DFT results

When Mg₁₂As₆BiP [R3̄m, #166] is calculated with SCAN (remark: doubtful: it includes the strain energy of another functional's geometry), the E_form is -0.50 eV per atom.
When Hf₄Ti₃IrSi₈ [Pm, #6] is calculated with optB88-vdW (remark: doubtful: it includes the strain energy of another functional's geometry), the E_form is -0.61 eV per atom.